DFT results

With DFT (PBEsol), we obtain for CdHg2ZnS4 (space group Amm2) a bulk modulus of 64 GPa. With DFT-LDA, we obtain for Ge2Sn3SiN8 (space group Pm) (remark: doubtful: it includes the strain energy of another functional's geometry) an energy of formation of -0.4 eV per atom. With PBEsol+D3(BJ), we obtain for CsRbSnI6 (space group F-43m) (remark: doubtful: the run may have ended in a false, metastable or unconverged electronic or spin state) a shear modulus (Hill average) of 6.69 GPa, a Young's modulus (Hill average) of 18.37 GPa and a Poisson's ratio (Hill average) of 0.372. Calculations on FeAl (space group R-3m) with DFT (PBEsol) yield a net moment of 0.3 μB per atom.